Computed values

At the r2SCAN+rVV10 level, the etch step (*N)Si(OH)3 + H2O(g) → *NH + Si(OH)4(g) (H2O breaking the last Si-N back bond, with a neighbouring group of the surface as the proton's relay; once the site has reacted with 2 H2O; the site also has a dative bond to *NH2) on β-Si3N4(10-10) with 4.5 NH2 and 4.5 NH per nm² (1.32 nm² cell) (remark: other bonds change too) shows a d(N–H), shorter of the two new bonds, product of 1.01 Å and a N-H bond length formed in the reaction, product geometry, longer of two of 1.01 Å.